Computed values

Formula; Case; Functional; Remark; ⁶⁷Zn quadrupolar coupling constant C_Q [MHz]; EFG asymmetry parameter η
glassy InGaZnO4; "Zn atom (neighbours O at 1.91, 1.93, 2.09, 2.14 and 2.35 Å; nearest metal In at 2.96 Å; 2.59 Å from the defect) at interstitial H (charge +1; as a hydroxyl; nearest metals Zn at 2.4 Å, Zn at 2.5 Å, Zn at 2.6 Å, In at 2.7 Å and Zn at 2.9 Å)"; LAK on r2SCAN geometries; "such values missed their lab check; a learned potential made the glass; includes a lasting rearrangement of the glass; the sign means little, as η is near 1"; 16.0; 0.93